First-principles data

monoclinic TiTa$_2$O$_7$ in C2/c, monoclinic was studied in r2SCAN+rVV10, where its crystal density equals 7.66 g/cm^3, its energy above the convex hull of competing phases equals 17 meV atom⁻¹ and its cohesive energy equals 7.34 eV per atom. a (011)-oriented orthorhombic HfFe$_2$Si$_2$ surface in Pbcm, orthorhombic was studied in r²SCAN, where its specific surface energy equals 1.85 J/m².